DFT results

Task: estimate the optB88-vdW//rev-vdW-DF2 result for the reaction SiH₃CH₂CHCH₂(a) → SiH₂CH₂CHCH₂(a) + H(a) on RhSi(011) in the MnP structure with Si termination (axes b < a < c) (remark: not checked against measurements).
Answer: ΔE_rxn (species adsorbed separately) -0.96 eV

Task: estimate the DD-PBE0 on HSE06 geometries result for carbon incorporated on the oxygen sublattice in HfZrO₄ (hafnium zirconate) (space group Pc) (polar orthorhombic phase, Hf and Zr in alternate (001) planes, charge +3, spin 1/2, on the O site with 2 Hf and 2 Zr at a mean 2.19 Å, about C1 symmetry, nucleus: C with 2 O at 1.38 to 1.39 Å, 1 Hf at 2.26 Å and 2 Zr at 2.32 to 2.74 Å, part of the defect and with the most spin).
Answer: isotropic HFCC for ¹³C 67.4 MHz, b(¹³C) (where A∥ = a + 2b) 62.4 MHz and net spin within the atom's Voronoi cell 0.555 electrons

Q: What does LAK on r²SCAN geometries give for an O atom (neighbours Zn at 2.03 Å (which has 5 O), In at 2.16 Å (5 O), Zn at 2.17 Å (5 O), In at 2.27 Å (5 O); 2.69 Å from the defect) at interstitial H (charge -1; as H on metal; nearest metals In at 1.9 Å, In at 2.0 Å, Zn at 3.3 Å, Zn at 3.3 Å and Ga at 3.3 Å) in amorphous InGaZnO₄ (a-InGaZnO₄) (remark: such values missed their lab check; a learned potential made the glass; usually not the lowest form at this charge)?
A: The C_Q (e²qQ/h) of ¹⁷O is 4.37 MHz and the quadrupolar asymmetry is 0.16.

Task: estimate the r²SCAN with semicore states result for an O atom (bonded to 4 In at 2.14 to 2.30 Å) in amorphous In-Ga-Zn oxide (In:Ga:Zn = 3:1:1) (defect-free, quenched sample 2) (remark: such values missed their lab check; a learned potential made the glass).
Answer: C_Q (e²qQ/h) of ¹⁷O -1.43 MHz

Task: estimate the r2SCAN result for a Zn atom (neighbours O at 1.97, 1.98 and 2.12 Å; H at 1.60 Å; nearest metal Zn at 2.59 Å; 1.6 Å from the defect) at interstitial H (charge -1; as H on metal; nearest metals Zn at 1.6 Å, Zn at 1.7 Å, In at 2.7 Å, In at 3.4 Å and Ga at 3.6 Å) in amorphous In-Ga-Zn oxide (In:Ga:Zn = 5:1:6) (remark: not checked against measurements; a learned potential made the glass; usually not the lowest form at this charge; includes a lasting rearrangement of the glass; without the cell's charged background, about 0.2 eV higher per unit of positive charge; with the core hole its sign may differ).
Answer: initial-state zinc 1s core-electron binding energy minus its mean value in the film without defects 0.46 eV and initial-state Zn 1s core-level binding energy shift relative to the same atom in the defect-free structure 0.13 eV

Task: estimate the rev-vdW-DF2//r²SCAN+rVV10 result for the reaction [C6H6N]* + Ru(tmm)(CO)3 → [C6H6N]Ru(tmm)(CO)2* + CO (Ru(tmm)(CO)3 = tricarbonyl(trimethylenemethane)ruthenium) at a full inhibitor layer of aniline (bound by aniline → C6H6N* + H*; 4.5 per nm²), less one molecule per cell, on bare C54-TiSi2(001) (1.57 nm² cell) (remark: not checked against measurements; from a constrained structure, not a true saddle; the slab has a lower form).
Answer: ΔE_TS (vs. separated reactants) 2.72 eV and activation barrier from the adsorbed state 3.28 eV

Task: estimate the HSE06-D3(BJ)//r²SCAN+rVV10 result for the reaction NH2* + Si(OH)(OtBu)3 → C12H27O4Si* + NH3 (Si(OH)(OtBu)3 = tris(tert-butoxy)(hydroxy)silane) on a-Si₃N₄ with 4.3 NH₂/nm² and 4.3 NH/nm² (slab cell with a surface area of 1.16 nm²) (remark: not checked against measurements; its edge-sharing tetrahedra may be unusually reactive; one patch of a glass that a learned potential made; the slab has a lower form).
Answer: energy of the separated products relative to the separated reactants -1.66 eV and E(separated products) − E(separated reactants), with the surface annealed -1.87 eV

Task: estimate the r²SCAN+rVV10//rev-vdW-DF2 result for the reaction Pt(MeCp)(CH3)3* → Pt(CH3)3* + (MeCp)* on Pt(111) (remark: this method puts whole depositions too far uphill).
Answer: ΔE_rxn (species adsorbed separately) -2.55 eV

Task: estimate the HSE06 + transition-state theory with r²SCAN prefactors result for H at an interstitial site in amorphous In-Ga oxide (In:Ga = 1:5 at. ratio) (structure 2, 180 atoms per cell) (remark: a learned potential made the glass; the activation energy is too high, to judge by measurements).
Answer: log10 diffusion coefficient (cm²/s) of the defect with charge +1 at T = 100 °C -19.3, log10 diffusion coefficient (cm²/s) of the defect with charge +1 at T = 200 °C -15.7, log10 diffusion coefficient (cm²/s) of the defect with charge +1 at T = 300 °C -13.4 and log10 diffusion coefficient (cm²/s) of the defect with charge +1 at T = 400 °C -11.8

Task: estimate the r²SCAN+rVV10 result for rutile TiO2 with 1 Mg for Ti and 2 Ta for Ti in 16 formula units (lowest arrangement found, stress-free, space group Cm, the ideal rutile cell's axes a ≤ b) (remark: this method missed its lab check; the rutile cell can't hold a distortion that may lower it; functionals disagree on how polar it is; the cell is polar, so this may be a frozen ferroelectric's response; undoped rutile TiO2 comes out much too soft).
Answer: soft-mode frequency along the a axis 112 1/cm, soft-mode frequency along the b axis 112 1/cm, c-axis soft-mode frequency 46 1/cm, soft-mode dielectric strength normalised to the sum over all polar phonons (E ∥ a) 0.12, soft-mode share of the b-axis lattice permittivity 0.12 and soft-mode fraction of the ionic dielectric constant along c 0.66

Task: estimate the PBE0-D3(BJ)//ωB97X-D3(BJ) result for the gas-phase dissociative electron attachment e⁻ + SiHEt3 → SiHEt2⁻ + C2H5 (remark: not checked against measurements).
Answer: thermochemical threshold E_th(0 K) 2.62 eV

Q: What does PBEsol give for N-doped Ir Σ5 (310)[001] symmetric tilt grain boundary (fcc) (Γ = 1/0.94 atoms/nm²) (remark: only its sign in r2SCAN was checked against measurements)?
A: The Rice-Wang strengthening energy per solute atom (positive = strengthening, negative = embrittling), solute in its most stable site on either fracture surface is -1.89 eV.

Task: estimate the LDA result for polar o-ZrO₂ with 12.5% of the cations replaced by Y, placed by filling adjacent cation planes normal to its b axis in turn, and 3.12% of the O sites vacant for compensation (no external stress, supercell composition Zr₂₈Y₄O₆₂) (remark: the polar phase is strongly distorted).
Answer: mean static dielectric constant at fixed strain 36.4, direction-averaged optical permittivity 5.30, long-axis (a) static dielectric constant, strain-clamped 24.0, static dielectric tensor component ε_22 at constant strain 28.8 and ε_33^S (static, polar axis c) 56.3

Task: estimate the r²SCAN-D4//ωB97X-D3(BJ) result for Ni(CH₂CHCH₂)₂ + N₂H₄ → Ni(CH₂CHCH₂)(NH₂NH) + CH₃CHCH₂ (gas-phase protonolysis) (remark: the same calculation in ωB97M-V missed its lab check on transition metals' reaction enthalpies).
Answer: enthalpy of reaction at 298 K 12.4 kJ/mol

Q: What does r²SCAN-D4//PBE0-D3(BJ) give for the gas-phase reaction SnCl3(OiPr) → SnHCl3 + Me2CO (remark: not checked against measurements)?
A: The reaction enthalpy at 298 K is 73.2 kJ/mol.

Q: What does RPBE//r²SCAN+rVV10 give for the reaction H* + H* → H2(g) (recombinative desorption) at two neighbouring atoms of a step's edge (C-H and C-H) on H-saturated 4H-SiC(0001) with single-bilayer steps (lateral cell area of 2.62 nm²) (remark: not checked against measurements; its electronic state is in doubt)?
A: The pre-desorption reaction energy (to adsorbed products) is 3.96 eV and the desorption energy of the gaseous product is -0.03 eV.

Q: What does DD-PBE0 on HSE06 geometries give for interstitial Ga in beta-Ga2O3 (space group C2/m) (charge +2, spin 1/2, about Cs symmetry) (remark: this charge is never the stable one)?
A: The total spin population on the Ga atoms is 0.51 electrons and the total spin population on the O atoms is 0.49 electrons.

Task: estimate the DD-PBE0 result for V_O in amorphous In-Ga-Zn-O (In:Ga:Zn = 2:1:2 at. ratio) (Fermi energy at E_C, chemical potential set by ½O₂) (remark: a learned potential made the glass; not checked against measurements).
Answer: SD over samples of E_f,min + E_m,LR, q = +2 0.13 eV

Task: estimate the ωB97M-V//ωB97X-D3(BJ) result for the gas-phase dissociation SiMe2Ph⁻ → SiMePh + CH3⁻ (remark: not checked against measurements).
Answer: ΔE of dissociation at 0 K 3.70 eV

Q: What does r2SCAN give for a carbon–hydrogen defect pair (C_O–Hᵢ) in m-hafnium(IV) oxide (minimum-energy configuration at every charge state) (remark: its two charges lie on unlike sites or axes; not checked against measurements)?
A: The ε(-/+) − E_v is 2.07 eV, the dε(+1/-1)/dP, referenced to the VBM is 16 meV/GPa and the ∂(E_CBM − ε(+1/-1))/∂P is -10 meV/GPa.

Task: estimate the RPBE//rev-vdW-DF2 result for the surface reaction Ti(NH₂)I₃_ads → Ti(NH)I₃_ads + H_ads on TiN(100), N/Ti termination (remark: this method puts whole depositions too far uphill).
Answer: ΔE_rxn (species adsorbed separately) 0.68 eV

Task: estimate the LAK on r²SCAN geometries result for an In atom (bonded to 6 O; 3.56 Å from the defect) at interstitial H (charge -1; as H on metal; nearest metals In at 1.8 Å, Zn at 1.8 Å, Ga at 2.8 Å, In at 2.9 Å and Zn at 3.0 Å) in non-crystalline In–Ga–Zn oxide with [In]:[Ga]:[Zn] = 4:2:3 (remark: such values missed their lab check, which had only other elements; a learned potential made the glass; usually not the lowest form at this charge).
Answer: C_Q(¹¹⁵In) -164 MHz

Task: estimate the PBE0-D3(BJ)//ωB97X-D3(BJ) result for the electron-impact fragmentation of SiF₂(NH₂) gas into the cation SiF(NH₂)⁺ and the atomic anion F⁻ (remark: not checked against measurements).
Answer: thermochemical threshold E_th(0 K) 10.50 eV

Task: estimate the r²SCAN-D4//ωB97X-D3(BJ) result for the gas-phase dissociative ionization e⁻ + GeMe2F → GeMeF + CH3⁺ + 2 e⁻ (remark: not checked against measurements).
Answer: thermochemical threshold E_th(0 K) 11.79 eV